* monoclinic zirconia, S at the O position (S_{O}), O sublattice position coordinated by 3 Zr atoms, mean separation 2.09 Å, total spin magnetization 0 μB (charge state +4), 1 μB (charge state +3): r2SCAN meta-GGA (remark: it has rearranged away from the named sites; one charge is never the lowest (negative U); the host also self-traps holes; such energies were too low in their lab check) vertical valence-band-to-defect transition energy, initial charge +4 3.08 eV
* beta-silicon nitride, interstitial N (Nᵢ), spin-polarized, total moment 0 μB at charge state -1 and 1 μB at charge state -2, not the lowest-energy structure but a metastable one at charge state -1: HISS (remark: one charge is never the lowest (negative U); such values missed their lab check) vertical photoionisation energy for electron release from charge state -2 4.39 eV, vertical PL energy, valence band hole captured by the defect at q = -2 2.24 eV
* alpha-alumina, Hf at the Al position (Hf_{Al}), total spin moment of 1 μB in the 0 charge state and 0 μB in the -1 charge state: r2SCAN meta-GGA (remark: such energies were too low in their lab check) vertical photoionisation energy for electron release from charge state -1 2.85 eV, vertical PL energy, valence band hole captured by the defect at q = -1 4.30 eV
* diamond cubic silicon in Fd3̄m, No. 227, single vacancy (V_{Si}), total spin moment of 1 μB in the -1 charge state and 0 μB in the -2 charge state: HISS (remark: the spin is unsure; such values missed their lab check) vertical photoionisation energy for electron release from charge state -2 0.51 eV, vertical PL energy, valence band hole captured by the defect at q = -2 0.90 eV
* HZO in Pc, No. 7, Cu at the Hf position (Cu_{Hf}), spin-polarized, total moment 3 μB at charge state +2 and 4 μB at charge state +1, not the lowest-energy structure but a metastable one at charge state +2: HSE06 hybrid DFT (remark: the same atoms are lower as another defect; may be a broken-symmetry spin state; one charge is never the lowest (negative U); the spin is unsure; the host also self-traps holes; such energies were too low in their lab check) vertical valence-band-to-defect transition energy, initial charge +2 1.35 eV
* m-hafnium oxide, Sr at the Hf position (Sr_{Hf}), spin-polarized, total moment 1 μB at charge state +1 and 0 μB at charge state 0, not the lowest-energy structure but a metastable one at charge state 0: HSE06 hybrid DFT (remark: the host also self-traps holes; such energies were too low in their lab check) vertical valence-band-to-defect transition energy, initial charge +1 2.18 eV
* hexagonal La2O3 in P-3m1, vacancy of La, net spin 1 μB at charge -2 and 0 μB at charge -3: HISS (remark: one charge is never the lowest (negative U); the host also self-traps holes; such values missed their lab check) vertical valence-band-to-defect transition energy, initial charge -2 2.84 eV
* IGZO in P2/m, No. 10, Hf-vacancy pair (Hf_{In}–V_{O}), ordered-cation model, In site coordinated by 6 O at 2.19 Å on average and O site by 3 In and 1 Zn at 2.12 Å on average, total magnetization 1 μB (q = +2) and 0 μB (q = +1), q = +2 in a metastable geometry: r2SCAN meta-GGA (remark: one charge is never the lowest (negative U); the pair isn't bound at some charges; such energies were too low in their lab check) vertical photoionisation energy for electron release from charge state +1 1.69 eV, vertical PL energy, valence band hole captured by the defect at q = +1 0.10 eV
* wurtzite gallium nitride, F at the N position (F_{N}), total spin moment of 1 μB in the +1 charge state and 0 μB in the 0 charge state: HISS (remark: one charge is never the lowest (negative U); such values missed their lab check) vertical photoionisation energy for electron release from charge state 0 2.49 eV, vertical PL energy, valence band hole captured by the defect at q = 0 1.57 eV
* β-gallium oxide in C2/m, No. 12, As at the O position (As_{O}), on O bonded to 4 Ga at 2.01 Å on average, magnetization 0 μB per cell at charge +3 and 1 μB per cell at charge +2, not the lowest-energy form at charge +2: HSE06 hybrid DFT (remark: it has rearranged away from the named sites; one charge is never the lowest (negative U); such energies were too low in their lab check) vertical photoionisation energy for electron release from charge state +2 2.61 eV
* wurtzite AlN in P63mc, interstitial H, net spin 0 μB at charge +1 and 1 μB at charge 0, in a metastable form at charge 0: HSE06 hybrid DFT (remark: one charge is never the lowest (negative U); such energies were too low in their lab check) vertical photoionisation energy for electron release from charge state 0 2.29 eV, vertical PL energy, valence band hole captured by the defect at q = 0 3.31 eV
* 4H-silicon carbide, P-vacancy pair (P_{C}–V_{Si}), at the hexagonal C site and the quasi-cubic Si site, total magnetic moment 1 μB (charge -2) and 0 μB (charge -3), metastable state of charge -3: HSE06 hybrid DFT (remark: the same atoms are lower as another defect; such energies were too low in their lab check) vertical photoionisation energy for electron release from charge state -3 0.64 eV, vertical PL energy, valence band hole captured by the defect at q = -3 2.50 eV
* α-quartz silica, Ir at the Si position (Ir_{Si}), spin-polarized, total moment 1 μB at charge state -2 and 2 μB at charge state -3, not the lowest-energy structure but a metastable one at charge state -2: r2SCAN meta-GGA (remark: the spin is unsure; a lower electronic state was found; an unsure charge correction; such energies were too low in their lab check) vertical photoionisation energy for electron release from charge state -3 2.00 eV, vertical PL energy, valence band hole captured by the defect at q = -3 4.61 eV
* c-indium oxide, In monovacancy (V_{In}), on In bonded to 6 O at 2.18 Å on average, magnetization 1 μB per cell at charge -2 and 0 μB per cell at charge -3, not the lowest-energy form at charge -2: DD-r2SCAN (remark: one charge is never the lowest (negative U); such values missed their lab check) vertical photoionisation energy for electron release from charge state -3 2.31 eV